Compound	System	Method	Remark	Result
O transfer from IrO(chd)* to the Ir(111) surface, forming Ir(chd)*	chd: 1,3-cyclohexadiene	harmonic transition-state theory on rev-vdW-DF2	this method missed its lab check on barriers; an adsorbate's ring lies on the surface, and has nearly left its metal	base-10 logarithm of the forward reaction rate constant in s⁻¹ at 200 °C 9.4; base-10 logarithm of the forward reaction rate constant in s⁻¹ at 300 °C 10.2; base-10 logarithm of the forward reaction rate constant in s⁻¹ at 400 °C 10.7
the reaction N2O* → N2* + O* on Rh(111) precovered with 1.3 hfac per nm²	1.57 nm² cell, hfac: hexafluoroacetylacetonate	harmonic transition-state theory on optB88-vdW//rev-vdW-DF2	the same calculation in rev-vdW-DF2 missed its lab check on clean surfaces' barriers	base-10 logarithm of the forward reaction rate constant in s⁻¹ at 200 °C 12.5; base-10 logarithm of the forward reaction rate constant in s⁻¹ at 300 °C 12.6; base-10 logarithm of the forward reaction rate constant in s⁻¹ at 400 °C 12.7; log10 kb (s⁻¹ per site, unit coverages) at 300 °C -11.3; common logarithm of the reaction probability per surface collision from the gas phase at 300 °C, layer blocking not included 0.0
dissociation of adsorbed MoF₆ into adsorbed MoF₅ and F on Al-precovered Mo(110) (14.3 Al atoms per nm²)	in-plane cell area 1.12 nm²	harmonic transition-state theory on r2SCAN+rVV10//rev-vdW-DF2	the same calculation in rev-vdW-DF2 missed its lab check on clean surfaces' barriers; an adsorbed state may be short-lived; the saddle is mainly another motion than the bond's breaking; may be too fast, as any rise to the separated fragments isn't counted	base-10 logarithm of the forward reaction rate constant in s⁻¹ at 200 °C 5.7; base-10 logarithm of the forward reaction rate constant in s⁻¹ at 300 °C 6.8; base-10 logarithm of the forward reaction rate constant in s⁻¹ at 400 °C 7.5
reaction Ru(cyclo[C(C(CH3)2)CHCHC(CH3)CHCH])* → Ru* + cyclo[C(C(CH3)2)CHCHC(CH3)CHCH]* on Ru(0001)	-	harmonic transition-state theory on rev-vdW-DF2	this method missed its lab check on barriers; an adsorbate's ring lies on the surface, and has nearly left its metal; the barrier may be too low, as DFT didn't follow the whole path	base-10 logarithm of the forward reaction rate constant in s⁻¹ at 200 °C 7.6; base-10 logarithm of the forward reaction rate constant in s⁻¹ at 300 °C 8.3; base-10 logarithm of the forward reaction rate constant in s⁻¹ at 400 °C 8.8
reaction Al(CH3CH(CH2)CH3)(acac)* → Al(acac)* + CH3CH(CH2)CH3* on Al-terminated NiAl(100)	acac: acetylacetonate	harmonic transition-state theory on r2SCAN+rVV10//rev-vdW-DF2	the same calculation in rev-vdW-DF2 missed its lab check on barriers	base-10 logarithm of the forward reaction rate constant in s⁻¹ at 200 °C -3.2; base-10 logarithm of the forward reaction rate constant in s⁻¹ at 300 °C -0.4; base-10 logarithm of the forward reaction rate constant in s⁻¹ at 400 °C 1.5; log10 kb (s⁻¹ per site, unit coverages) at 300 °C 3.6